First-principles data

Crystal	Space group	System	Theory	Remark	Result
PbRaLi2Se4	#121	-	GGA-PBEsol	-	calculated min. direct gap 0.633 eV
CaZrN$_2$	R-3m	-	DFT-LDA	-	ΔH$_f$ -2.2 eV/atom
Bi$_4$Sc$_4$Se$_8$TeS$_3$	Pm	-	HSE06+D3(BJ)	-	calculated min. direct gap 1.398 eV
InCr$_4$NiSe$_8$	F-43m	under uniaxial strain of +2.25% in the [001] direction, other dimensions fixed	r²SCAN	-	magnetic moment per atom 0.9 μB per atom
SnSiO$_3$	P2/c	-	r²SCAN	-	lowest ω$_{opt}$(Γ) (< 0 if imaginary) 34.11 cm-1
TaMoW$_2$Co$_8$	P3m1	-	GGA-PBEsol	doubtful: the average over energy may be far from the value at the Fermi level itself, and can even change the other way	electronic density of states near the Fermi level (within about 0.4 eV) 1.468 states/eV per atom
Cd3Mg2Se4Te	Imm2	-	GGA-PBEsol	-	polycrystalline transverse sound velocity 1.751 km/s; Θ$_D$ (elastic) 192.3 K
Co$_3$Rh$_5$	P4/mmm	lattice fixed to that of Co$_3$Pt$_5$	GGA-PBEsol	doubtful	magnetocrystalline anisotropy energy E$_{MCA}$ (positive favors an easy axis) -0.012 meV atom⁻¹; MAE density (easy axis if positive) -0.139 MJ/m³
Pb3Zn3S2Se4	P3m1	-	PET-MAD-S 1.6 (machine-learned potential)	-	volume 29 Å^3/atom
Rb2ReF6	P-3m1	-	SevenNet-0+D3(BJ) (machine-learned potential)	-	single-crystal elastic constant C44 9.54 GPa; polycrystalline Poisson's ratio ν (Hill average) 0.330; speed of sound (longitudinal, polycrystalline) 2.771 km/s; polycrystalline transverse sound velocity 1.396 km/s; Θ$_D$ (elastic) 181.6 K
V$_2$Pt$_2$S$_6$TeSe	Cm	lattice fixed to that of Nb$_2$Pt$_2$S$_6$TeSe	r²SCAN	-	magnetic moment per atom 0.2 μB per atom
ScTaNb	P3m1	-	MACE-MPA-0 (machine-learned potential)	-	lowest ω$_{opt}$(Γ) (< 0 if imaginary) 83.81 cm-1